First-principles data

In5AlAs3Bi3 in P3m1, no. 156
functional: LDA
volume: 31.0 Å³/atom

Cu2CdGeTe4 in I-42m, no. 121, +1.6% strain applied along the [001] axis
functional: LDA
volume: 27.7 Å³/atom

NbMoSi in Ima2, no. 46
functional: HSE06
remark: doubtful: it includes the strain energy of another functional's geometry
formation energy: -0.50 eV/atom

half-Heusler NaZnSb in F-43m
functional: PET-OMat-S (machine-learned potential)
shear modulus (Hill average): 23.47 GPa
Young's modulus (Hill average): 58.34 GPa
elastic constant C11: 69.40 GPa
elastic constant C12: 21.99 GPa
elastic constant C44: 23.32 GPa
Poisson's ratio (Hill average): 0.243

BeMgSe2 in I-42d
functional: LDA
calculated band gap: 2.54 eV

MgRh2B2 in I4/mmm, no. 139
functional: HISS+SOC
density of states within about 0.2 eV of the Fermi level: 0.100 states/eV per atom

PtS in R3m
functional: RPA@r2SCAN
formation energy: -0.10 eV/atom
lab value: PtS (cooperite, P42/mmc): formation enthalpy = -81.6 kJ/mol, or -0.423 eV/atom

In2Ga3P2As3 in Imm2, no. 44, (001) in-plane biaxial strain of +1%
functional: HSE06
longest distance from Ga to its first shell of neighbours: 2.483 Å
strain normal to the (001) plane: -0.929 %

ZrZnGa2 in P4/mmm, no. 123
functional: HSE06
lowest optical phonon at the zone centre (negative if imaginary): 128.5 cm⁻¹

LuBiV2O8 in I-4m2, no. 119
functional: PET-OMAD-S (machine-learned potential)
bulk modulus: 123 GPa

CuAl3P2Se2 in P-4m2, +2% biaxial strain in the (001) plane, other dimensions held
functional: r2SCAN
remark: without LO-TO splitting
highest zone-center phonon: 433 cm-1

SnZrGe2O7 in C2, no. 5
functional: PBEsol
hole mass (harmonic mean over directions): 1.825 m_e

CoGe in Pnma, no. 62
functional: PET-OMAD-S (machine-learned potential)
remark: without LO-TO splitting
highest zone-center phonon: 299 cm-1

HfZrGe2O8 in Cm, no. 8
functional: HSE03
transverse speed of sound in a polycrystal: 3.293 km/s
elastic Debye temperature: 478.8 K

LaLu2Ga2 in I4/mmm
functional: PET-OMat-S (machine-learned potential)
bulk modulus: 54 GPa

Ir2Pt in Immm, no. 71
functional: HSE06
remark: doubtful: it includes the strain energy of another functional's geometry
formation energy: 0.07 eV/atom

BaSrPt2Ga2Sn4 in Amm2, no. 38
functional: PET-OMat-S (machine-learned potential)
volume: 25.4 Å³/atom

TaAg2Cu3 in P4mm
functional: HSE06
calculated band gap: 0.00 eV

Zr3Hf2NbN6 in P3m1, on the lattice of Zr3Ti2NbN6
functional: r2SCAN
mean distance to the nearest neighbour: 2.209 Å
mean distance from the Hf site to its 6 nearest neighbours: 2.198 Å

ZnTiF6 in Fm-3m, no. 225
functional: HSE06
calculated smallest direct gap: 6.866 eV
shear modulus (Hill average): 35.21 GPa
Young's modulus (Hill average): 93.51 GPa
elastic constant C11: 187.3 GPa
elastic constant C12: 42.37 GPa
elastic constant C44: 20.72 GPa

SrMgAu2Sn in I-4m2, no. 119
functional: OFR2
density of states within about 0.2 eV of the Fermi level: 0.528 states/eV per atom

Mg2STe in P3m1
functional: sX-LDA
calculated smallest direct gap: 1.983 eV

LiCu2Ge in Fm-3m, no. 225
functional: r2SCAN+rVV10
density of states within about 0.2 eV of the Fermi level: 0.223 states/eV per atom
mean Fermi velocity: 11.10 10⁵ m/s
Drude plasma energy (mean over directions): 7.736 eV
resistivity times mean free path, ρλ (mean over directions): 9.336 10⁻¹⁶ Ω m²

CsLiHfBr4Cl2 in C2, no. 5
functional: HSE06
calculated smallest direct gap: 4.776 eV